First-principles data

Al3N2P in Cmc21 was studied in SCAN+rVV10, where its calculated smallest valence-to-conduction band gap at the same k-point equals 3.065 eV.